amorphous oxide of In and Zn in the atomic ratio 1:5, interstitial H (charge -1; with two electrons trapped on metals)
functional: r²SCAN
remark: not checked against measurements; a learned potential made the glass; without the cell's charged background, about 0.2 eV higher per unit of positive charge; with the core hole its sign may differ; most sites may ionize in a larger cell; some sites include a lasting rearrangement of the glass; most sites are probably less stable than at charge +1
initial-state O 1s binding-energy shift (averaged over the O other than a hydroxyl's within 4 Å of the defect, relative to the same atoms without it, mean over 24 sites): -0.04 eV
initial-state O 1s binding-energy shift (averaged over the O other than a hydroxyl's within 4 Å of the defect, relative to the same atoms without it, lowest of 24 sites): -0.25 eV
initial-state O 1s binding-energy shift (averaged over the O other than a hydroxyl's within 4 Å of the defect, relative to the same atoms without it, highest of 24 sites): 0.08 eV

6-coordinate surface site on α-AlF3(01-12), reaction Al* + F* + SiI4(g) → AlI* + SiFI3(g) at a top Al atom (originally bonded to 6 F), lateral cell area of 1.92 nm²
functional: ωB97M-V//r²SCAN+rVV10
remark: not checked against measurements
reaction energy of the ligand's uptake: -0.12 eV